Compound; Case; Functional; Remark; E − E_rutile [meV per formula unit]
anatase TiO2 with 1 Y for Ti and 1 F for O in 8 formula units; lowest arrangement found, stress-free; DFT (LDA); "the same calculation in r2SCAN+rVV10 missed its lab check; these methods wrongly put other TiO2 phases below rutile"; -58.0
α-PbO2-type TiO2 with 2 Mg for Ti and 2 O vacancies in 8 formula units; lowest-energy config. found, stress σ = 0; r²SCAN+rVV10; "this method missed its lab check; the rutile cell is probably only metastable; the α-PbO2-type cell is probably only metastable; the α-PbO2-type cell is partly reconstructed; these methods wrongly put other TiO2 phases below rutile; the α-PbO2-type cell's phonons weren't tested"; -70.6